{"compound": "BaPdGe3", "space_group": "I4mm", "system": "at 0.5 GPa", "method": "r²SCAN", "volumetric change [%]": -0.661}
{"compound": "AlNi2Pd", "space_group": "P4/mmm", "system": "at p = 2.5 GPa", "method": "r²SCAN", "volumetric change [%]": -1.254}
{"compound": "α-tungsten hexachloride", "system": "at p = 4 GPa", "method": "HSE06+D3", "volumetric change [%]": -22.11}
{"compound": "Al4As3BSb2", "space_group": "R3m", "system": "at p = 1 GPa", "method": "r²SCAN", "volumetric change [%]": -1.419}
{"compound": "B2NRh2Sr", "space_group": "I4/mmm", "system": "at p = 5 GPa", "method": "r²SCAN", "volumetric change [%]": -2.503}
{"compound": "lead tetrachloride", "space_group": "I-42m", "system": "at p = 3 GPa", "method": "HSE06+D3", "volumetric change [%]": -23.34}
{"compound": "GaIn2P3", "space_group": "I-4m2", "system": "at p = 4 GPa", "method": "r²SCAN", "volumetric change [%]": -4.759}
{"compound": "As2BiCsZn4", "space_group": "P4/mmm", "system": "at p = 1 GPa", "method": "r²SCAN", "volumetric change [%]": -2.795}
{"compound": "hexagonal cadmium telluride", "system": "at p = 4 GPa", "method": "r²SCAN", "volumetric change [%]": -7.854}
{"compound": "CaIn2O6Sn", "space_group": "R3", "system": "at p = 6 GPa", "method": "HSE06", "volumetric change [%]": -3.485}
{"compound": "AgAlCd2Te4", "space_group": "I-42m", "system": "at p = 1.5 GPa", "method": "r²SCAN", "volumetric change [%]": -3.161}
{"compound": "F6Tl2Zr", "space_group": "P-3m1", "system": "at p = 7.5 GPa", "method": "r²SCAN", "volumetric change [%]": -14.30}
{"compound": "B2PSb", "space_group": "R3m", "system": "at p = 12 GPa", "method": "r²SCAN", "volumetric change [%]": -7.667}
{"compound": "wurtzite BeS", "space_group": "P63mc", "system": "at 8 GPa", "method": "r²SCAN", "volumetric change [%]": -6.985}
{"compound": "dinickel boride", "space_group": "I4/mcm", "system": "at p = 4.5 GPa", "method": "r²SCAN", "volumetric change [%]": -1.561}
{"compound": "ordered CdS0.8Se0.2", "space_group": "R3m", "system": "at p = 2 GPa", "method": "HSE06", "volumetric change [%]": -3.194}
{"compound": "BAl3Sb4", "space_group": "R3m", "system": "at 1 GPa", "method": "r²SCAN", "volumetric change [%]": -1.596}
{"compound": "Cu2Ti3", "space_group": "I4/mmm", "system": "at p = 4 GPa", "method": "r²SCAN", "volumetric change [%]": -2.791}
{"compound": "boron triiodide", "space_group": "P63/m", "system": "at p = 4 GPa", "method": "HSE06+D3", "volumetric change [%]": -30.18}
{"compound": "InAlN2", "space_group": "R-3m", "system": "at 2.5 GPa", "method": "r²SCAN", "volumetric change [%]": -1.079}
{"compound": "arsenic trifluoride", "space_group": "Pna21", "system": "at p = 4.5 GPa", "method": "r2SCAN+D3(BJ)", "remark": "doubtful", "volumetric change [%]": -16.45}
{"compound": "SrCaO2", "space_group": "P4/mmm", "system": "at 4 GPa", "method": "r²SCAN", "volumetric change [%]": -3.502}
{"compound": "SnTiS2Se2", "space_group": "P3m1", "system": "at 8 GPa", "method": "r2SCAN+rVV10", "volumetric change [%]": -13.81}
{"compound": "SSeZr", "space_group": "P3m1", "system": "at p = 4.5 GPa", "method": "r2SCAN+D3(BJ)", "volumetric change [%]": -9.249}
{"compound": "GaIn2N3", "space_group": "P-3m1", "system": "at p = 10 GPa", "method": "r²SCAN", "volumetric change [%]": -4.403}
{"compound": "As3Ga5N2", "space_group": "R3m", "system": "at p = 9 GPa", "method": "r²SCAN", "volumetric change [%]": -7.888}
{"compound": "CoRhTaZn", "space_group": "I-4m2", "system": "at p = 10 GPa", "method": "r²SCAN", "volumetric change [%]": -3.893}
{"compound": "Mg5O6Zn", "space_group": "P-6m2", "system": "at p = 8 GPa", "method": "r²SCAN", "volumetric change [%]": -4.879}
{"compound": "CdHg3Te4", "space_group": "R3m", "system": "at 0.5 GPa", "method": "r²SCAN", "volumetric change [%]": -1.199}
{"compound": "N2SeZr2", "space_group": "P63/mmc", "system": "at p = 8 GPa", "method": "HSE06", "volumetric change [%]": -4.355}
{"compound": "CuFeN", "space_group": "P4/nmm", "system": "at p = 12 GPa", "method": "r²SCAN", "volumetric change [%]": -6.557}
{"compound": "MgN2Zr", "space_group": "R-3m", "system": "at p = 10 GPa", "method": "r²SCAN", "volumetric change [%]": -4.663}